We ran r²SCAN on rhombohedral CaCdHf$_{2}$O$_{6}$ (calcium cadmium hafnium oxide) (No. 148) and found that its volumetric mass density is 7.56 g cm⁻³, its formation energy ΔE$_{cp}$ relative to the most competing phases is 27 meV/atom and its energy of cohesion is 6.48 eV per atom.
When ZrC on BeTe(001) is calculated with r²SCAN, the interfacial energy is 0.302 J m⁻².
We ran r2SCAN+rVV10 with HSE06 band edges on a cubic barium oxide (100)/chalcopyrite CaGeN$_{2}$(001) stack and found that its valence band step from the substrate to the film is -1.01 eV and its conduction band step from the substrate to the film is -1.79 eV.
We ran r2SCAN+rVV10 on tetragonal Be$_{2}$SiC$_{2}$ (No. 137) and found that its shear modulus G is 206 GPa and its modulus of elasticity is 461 GPa.
We ran r2SCAN+rVV10 with HSE06 band edges on the 1L WSSe (Se side down)/Ti$_{2}$CCl$_{2}$ interface (remark: this method failed a lab check: a barrier's change between two contacts, against spectra) and found that its n-type barrier height is 1.44 eV and its p-type barrier height is 0.493 eV.
We ran r2SCAN+rVV10 with HSE06 band edges on a cubic sodium chloride (100)/titanium dioxide (100) (P4$_{2}$/mnm) stack, fit 3 and found that its valence band step from the substrate to the film is 0.310 eV and its conduction band step from the substrate to the film is 3.62 eV.
When P-3m1 MgBr2(0001) on Fm-3m ThO2(111), fit 2 is calculated with r2SCAN+rVV10, the ideal work of separation (W$_{sep}$) is 0.246 J m⁻², the minimum distance across the interface d$_{min}$ is 3.16 Å and the interfacial dipole is -0.211 eV.
We ran r²SCAN on orthorhombic Er-Ru-Ir compound ErRuIr (No. 74) (remark: 4f moments left out) and found that its magnetic moment per atom is 0.09 μB/atom.
When the 2D heterostructure PtSeS/palladium diselenide is calculated with HSE06 with r2SCAN's spin-orbit shift, the computed energy gap of the bottom layer is 2.25 eV and the computed energy gap of the top layer is 2.11 eV.
When the β-Ga1.75Al0.25O3/β-In0.25Al0.75GaO3 heterojunction, pseudomorphic on β-In0.25Al0.75GaO3(001) is calculated with a dielectric-dependent hybrid+SOC (remark: this method failed a lab check: barrier for holes), the valence band step from the second layer to the first layer is 0.0115 eV.
We ran r²SCAN on orthorhombic Ti-Pt-Be compound Ti$_{4}$Pt$_{3}$Be$_{5}$ (No. 38) and found that its volume is 12.8 Å³ per atom.
When Fd-3m La2Zr2O7(110) on Cmc21 K2S3(010) is calculated with r2SCAN+rVV10, the ideal work of separation (W$_{sep}$) is 0.464 J m⁻², the minimum distance across the interface d$_{min}$ is 2.59 Å and the interfacial dipole is 0.898 eV.
We ran r2SCAN+rVV10 with HSE06 band edges on a cubic vanadium dihydride (111)/cubic strontium sulfide (100) Schottky contact (remark: this method failed a lab check: a barrier's change between two metals on one substrate) and found that its n-type barrier height is 1.59 eV and its p-type barrier height is 1.83 eV.
We ran r2SCAN+rVV10 with HSE06 band edges on the 1L platinum ditelluride/molybdenum(111) interface (remark: the sheet didn't stay whole; this method failed a lab check: a barrier's change between two contacts, against spectra) and found that its n-type barrier height is 1.21 eV and its p-type barrier height is -0.560 eV.
When a hexagonal cobalt(10$\bar{1}$1)/rhombohedral magnesium titanate (0001) Schottky contact, fit 2 is calculated with r2SCAN+rVV10 with HSE06 band edges (remark: this method failed a lab check: a barrier's change between two metals on one substrate), the n-type barrier height is 1.10 eV and the p-type barrier height is 4.17 eV.
We ran r2SCAN+rVV10 on the cubic hafnium carbide (100)/hexagonal aluminum nitride (11$\bar{2}$0) interface and found that its minimum distance across the interface d$_{min}$ is 2.15 Å and its interfacial dipole is -0.242 eV.
We ran r2SCAN+rVV10 on the β′-NbRu(101)/tetragonal cesium azide (112) interface (remark: this method failed a lab check: work of separation) and found that its ideal work of separation (W$_{sep}$) is 2.02 J m⁻².
We ran r2SCAN with hybrid band edges on a-TaYO$_{4}$ on top of 4H-SiC (remark: a learned potential made the glass) and found that its hole tunneling barrier is 2.48 eV.
We ran HSE06+SOC on the In$_{0.75}$Ga$_{0.25}$As$_{0.8125}$Sb$_{0.1875}$/aluminum antimonide heterojunction, pseudomorphic on InAs(001) and found that its conduction band step from the first layer to the second layer is 1.27 eV, its valence band step from the second layer to the first layer is -0.0111 eV, its computed energy gap of the first layer is 0.164 eV and its computed energy gap of the second layer is 1.42 eV.
When rhombohedral NH$_{4}$NaLi$_{2}$Lu$_{3}$Be$_{2}$F$_{17}$ (No. 146) is calculated with an optimally tuned hybrid with spin-orbit coupling, the computed band gap is 12.23 eV.
We ran G0W0 with spin-orbit coupling on ZnGa2GeP4 (I-42m) and found that its computed band gap is 2.15 eV.
When the vanadium/germanium(111) interface is calculated with r²SCAN, the interfacial energy is 0.148 J m⁻².
We ran r²SCAN on Zn2MnO3 (Cmc21) and found that its formation energy per atom is -1.71 eV per atom.
We ran r2SCAN+rVV10 with HSE06 band edges on a tetragonal zinc germanium arsenide (110)/orthorhombic strontium pyrotantalate (010) stack and found that its valence band step from the substrate to the film is 3.82 eV and its conduction band step from the substrate to the film is 0.485 eV.